First-principles data

We ran PBE0-D3(BJ)//ωB97X-D3(BJ) on the gas-phase dissociative electron attachment e⁻ + NEtMe2 → CH2NMe2⁻ + CH3 (parent molecule: ethyldimethylamine) (remark: not checked against measurements) and found that its thermodynamic energy threshold E_thr at 0 K is 3.74 eV. We ran optB88-vdW//rev-vdW-DF2 on the reaction RuO4* → RuO3* + O* on Al-terminated RuAl(100) precovered with 6.5 CH3 per nm² (1.07 nm² cell) (remark: the same calculation in rev-vdW-DF2 missed its lab check on clean surfaces' barriers; the surface itself rearranges; the layer rearranges into a higher form than its reference, and a lower one may exist; the barrier may be too high, as the path starts above the reactants' lowest state; the saddle has no imaginary mode on a rigid slab) and found that its reaction barrier measured from the adsorbed reactant is 1.08 eV. When the antipolar Pbca phase of HfO2 with 6.25% of the cations replaced by Gd, another 3.12% by Si and 1.56% of the O atoms removed for charge compensation (fully relaxed, single Hf29Gd2SiO63 SQS) is calculated with r²SCAN+rVV10 (remark: not checked against measurements), the pseudocubic short-axis length is 5.020 Å, the pseudocubic lattice parameter bpc, with apc ≤ bpc ≤ cpc is 5.077 Å and the long-axis lattice parameter of the pseudocubic cell is 5.223 Å. We ran transition-state theory on r²SCAN+rVV10 on a single Cu adatom on Cu(110) (remark: this method missed its lab check on barriers; the prefactor is assumed, and may be tenfold off) and found that its exchange frequency per pathway with a surface atom at 25 °C is 1e+06 s⁻¹, its exchange frequency per pathway with a surface atom at 100 °C is 2e+07 s⁻¹, its exchange frequency per pathway with a surface atom at 250 °C is 5.7e+08 s⁻¹ and its exchange frequency per pathway with a surface atom at 400 °C is 3.7e+09 s⁻¹. When a Ga atom (bonded to 5 O; 3.94 Å from the defect) at an O vacancy (charge 0; the missing O was bonded to 2 In and 1 Ga; nearest metals In at 1.5 Å, In at 2.0 Å, Ga at 2.9 Å, Ga at 3.2 Å and In at 3.2 Å) in a-InGaZnO4 (low density, 5.53 g/cc) is calculated with LAK on r²SCAN geometries (remark: such values missed their lab check; a learned potential made the glass), the nuclear quadrupole coupling constant C_Q of ⁷¹Ga is 22.9 MHz. We ran rev-vdW-DF2 on the band of the antisymmetric C-H stretch of CH3 bonded to N (the higher in wavenumber of 2 such; 3 modes per cell) at the reacting site before the step O-H* + O-Hf(NEtMe)3* → (O)2Hf(NEtMe)2* + HNEtMe (earlier: Hf(NEtMe)4 binds at O-H and loses NEtMe as HNEtMe) on amorphous SiO2 with 4.1 OH per nm² (1.5 nm² cell) (remark: such values missed their lab check in r2SCAN+rVV10; one small patch, and a learned potential made the glass) and found that its intensity-weighted mean harmonic frequency is 3007 cm⁻¹. When SiCl4 adsorbed on fluorinated anatase TiO2(101), with 5.2 terminal F and 5.2 bridging F per nm² (coverage 0.86 per nm², intact) is calculated with r²SCAN+rVV10, the energy cost of deforming the surface to its adsorbed geometry is 0.00 eV, the energy cost of distorting the adsorbate from its free geometry to its adsorbed geometry is 0.00 eV, the E_int between the deformed adsorbate and surface is -0.36 eV, the change in nonlocal dispersion energy on adsorption is -0.28 eV, the change in vibrational zero-point energy (ZPE) due to adsorption is 0.01 eV and the highest harmonic ν̃ of the adsorbate is 615 cm⁻¹. We ran HSE06 on r²SCAN+rVV10 geometries on antipolar orthorhombic (Pbca) Hf0.5Zr0.5O2 with Nb on 12.5% of the cation sites and N on 6.25% of the anion sites (stress-free, one quasi-random Hf14Zr14Nb4O60N4 cell) (remark: not checked against measurements) and found that its ΔE relative to the polar Pca2_1 phase is 0.0 meV per formula unit. When an O atom (bonded to 2 In and 1 Ga; 3.17 Å from the defect) at interstitial H (charge +1; as a hydroxyl; nearest metals Ga at 2.4 Å, Ga at 2.4 Å, In at 2.9 Å, In at 3.1 Å and Ga at 3.1 Å) in amorphous oxide with a metal composition of In:Ga:Zn = 2:2:1 is calculated with HSE06 on r²SCAN geometries (remark: such values missed their lab check; a learned potential made the glass), the ¹⁷O C_Q is -4.08 MHz. We ran scalar-relativistic r²SCAN on a pair of neutral Sr and Bi atoms in vacuum (classical trajectories on the repulsive branch of the lowest potential curve found, Bi impinging on stationary Sr, laboratory impact energy) (remark: not checked against measurements) and found that its nuclear stopping cross section at 339 eV is 842 eV Å², its nuclear stopping cross section at 1016 eV is 1570 eV Å², its nuclear stopping cross section at 3385 eV is 2920 eV Å² and its nuclear stopping cross section at 10155 eV is 4780 eV Å². When the etch step (*N)3SiF + HF(g) + HF(g) → (*N)2SiF2 + *NH + HF(g) (HF breaking the Si-N back bond, with a second HF as the proton's relay) on a-Si3N4 surface at coverages of 4.3 nm⁻² for NH2 and 4.3 nm⁻² for NH (attack on the 1.74 Å bond of the Si with pre-reaction bonds to F (1.61 Å) and N (1.74, 1.74, 1.75 Å), in a cell of 1.16 nm²) is calculated with r²SCAN+rVV10 (remark: its edge-sharing tetrahedra may be unusually reactive; one patch of a glass that a learned potential made; one site of one small amorphous model; the surface is metastable, as it has a lower form), the computed E_LUMO − E_HOMO of the reacted thin slab (surface states counted, any gas product removed) is 4.02 eV. When the etch step (*Ge)GeF3 + HCl(g) → *GeH + GeClF3(g) (HCl breaking the last Ge-Ge back bond; once the site has reacted with 2 HF) on germanium (100) surface in the 2×1 reconstruction with one hydrogen atom at each end of every dimer (lateral cell size: 1.28 nm²) is calculated with HSE06-D3(BJ)//r²SCAN+rVV10 with a ωB97M-V cluster correction (remark: not checked against measurements; may include the relief of strain in an etched pit; other bonds change too), the overall reaction energy (isolated reactants to isolated products) is 1.43 eV and the final-state energy relative to the separated reactants (products still adsorbed) is 1.01 eV.